Formula; Space group; Theory; Remark; Density of electronic states g(E) within roughly 0.4 eV on either side of the Fermi level [states/eV per atom]
Pd8Sn3; No. 12; r²SCAN; doubtful: the average over energy may be far from the value at the Fermi level itself, and can even change the other way; 0.394